DFT results

ThCBr (C2/m) | r2SCAN+rVV10 | heat of formation -1.26 eV per atom
NaAgBr2 (R-3m) | r2SCAN meta-GGA | heat of formation -1.12 eV per atom
Rb2HfSb2O6 (R-3m) | HSE06 hybrid DFT | heat of formation -2.00 eV per atom
Ba3Ni4P4H2 (P4mm) | r2SCAN meta-GGA | heat of formation -0.81 eV per atom
Rb2W4O13 (P1) | r2SCAN meta-GGA | heat of formation -2.38 eV per atom
CsZnPS4 (P4/n) | r2SCAN+rVV10 | heat of formation -0.85 eV per atom
zinc orthotitanate (Zn2TiO4) (Imma) | r2SCAN meta-GGA | heat of formation -2.34 eV per atom [expt.: Zn2TiO4 (Fd-3m): formation enthalpy -1650 kJ/mol, or -2.4426 eV/atom (298 K)]
Y2AlH2 (I4/mmm) | r2SCAN meta-GGA | heat of formation -0.67 eV per atom
ScZr3Cd4 (I4/mmm) | DFT (PBE) | heat of formation -0.12 eV per atom
CoSeI (Pmmn) | r2SCAN+rVV10 | heat of formation -0.24 eV per atom
HfTiCH2 (P3m1) | r2SCAN meta-GGA | heat of formation -0.84 eV per atom
MnP-type RhSb | r2SCAN meta-GGA | heat of formation -0.52 eV per atom
NbAs2S2 (P3m1) | r2SCAN+D3 | heat of formation -0.71 eV per atom
Nb6MoPd (R-3m) | r2SCAN+rVV10 | heat of formation -0.07 eV per atom
Li2CoF4 (Cmmm) | r2SCAN+U | heat of formation -2.75 eV per atom
BaNi2Si2 (I4/mmm) | r2SCAN meta-GGA | heat of formation -0.52 eV per atom
Ti2N2IBr (Cmcm) | r2SCAN+D4 | heat of formation -1.51 eV per atom
LiCa2NiN2 (Pmmm) | r2SCAN meta-GGA | heat of formation -0.78 eV per atom
CdZnOF2 (C2) | rev-vdW-DF2 | heat of formation -1.85 eV per atom
CsLi2BrCl2 (Immm) | r2SCAN+rVV10 | heat of formation -2.07 eV per atom
TlBa2Nb3O10 (P4/mmm) | r2SCAN meta-GGA | heat of formation -2.90 eV per atom
ScTiNbO6 (P42) | r2SCAN meta-GGA | heat of formation -3.32 eV per atom
CaZnGe2O6 (R3) | r2SCAN meta-GGA | heat of formation -2.12 eV per atom
W2O3SBr4 (Cm) | r2SCAN+rVV10 | heat of formation -1.25 eV per atom
YSnSi (Cmcm) | r2SCAN meta-GGA | heat of formation -0.60 eV per atom
LiMg2In2 (Cmcm) | DFT (PBEsol) | heat of formation -0.19 eV per atom
NaPd2Zn3 (P6/mmm) | DFT (PBE) | heat of formation -0.39 eV per atom
lithium tetrachloroaluminate (LiAlCl4) (Pc) | r2SCAN+rVV10 | heat of formation -1.95 eV per atom
zinc gallium telluride (ZnGa2Te4) (P-42m) | r2SCAN meta-GGA | heat of formation -0.46 eV per atom
NaTaO2 (P-6m2) | r2SCAN meta-GGA | heat of formation -2.43 eV per atom
Na3La3Sn2Se8 (R3m) | r2SCAN meta-GGA | heat of formation -1.63 eV per atom
Na3SeF (Pm-3m) | HSE06+D3 | heat of formation -1.93 eV per atom